Calculated properties

- C40 NbSi2 (P6222, no. 180): r²SCAN, with independent particles film's extinction coefficient k at 365 nm 2.60, film's refractive index n at 365 nm 3.96
- B4 Ta1 Zr1 (R-3m, no. 166): the Boltzmann equation for a metal (on r²SCAN's electron-phonon coupling, with PBEsol's spin-orbit correction) mean free path of electrons at 300 K in r2SCAN, with any correction for spin-orbit coupling 36.9 nm, phonon-limited resistivity at 300 K 8.74 μΩ cm, resistivity at 300 K of a square wire 8 nm wide in r2SCAN, with any correction for spin-orbit coupling 38.8 μΩ cm, Drude lifetime of the electrons at 300 K in r2SCAN, with any correction for spin-orbit coupling 42.7 fs, ratio of the highest to the lowest resistivity by direction in r2SCAN, with any correction for spin-orbit coupling 1.01, phonon-limited resistivity at 300 K along the best direction in r2SCAN, with any correction for spin-orbit coupling 8.69 μΩ cm
- Bi2 O5 Ti1 (Cmc21, no. 36): HSE06 with spin-orbit coupling where it matters, at 300 K density-of-states mass of the electrons in HSE06 0.66 mₑ
- B1 F4 Li1 (Cmcm, no. 63): r²SCAN+rVV10 magnetic moment 0.0 μB per atom
- Sb2 Zn1 (P41212, no. 92), temperature: 600, bands: hse06, carriers: electrons, doping: 19: strained cells' stresses (r²SCAN+rVV10) longitudinal modulus, as AMSET was given it 80 GPa
- FeSn2GeS4 (P1): r2SCAN density 4.96 g/cm³, energy above competing phases 117 meV/atom, cohesive energy 3.71 eV/atom
- Mg6ZnVO8 (P4/mmm): r²SCAN+U formation energy -2.7 eV per atom
- Au3 Ge2 P6 Si3 (110) (I-43m, no. 217): r2SCAN ionization energy 5.2 eV